1. CS2 (Pnma), at 0.5 GPa: HSE06+D3 lowest optical phonon at the zone centre (negative if imaginary) 27.90 cm⁻¹
2. Co$_{2}$In$_{3}$MnS$_{8}$ (No. 166): SevenNet-l3i5 (machine-learned potential) lowest optical phonon at the zone centre (negative if imaginary) 44.15 cm⁻¹